DFT results

- gadolinium scandate (space group No. 156): r²SCAN+rVV10 CBM effective mass 1.01 m_e
- AlGaO₃ (space group No. 161): PBE CBM effective mass 0.32 m_e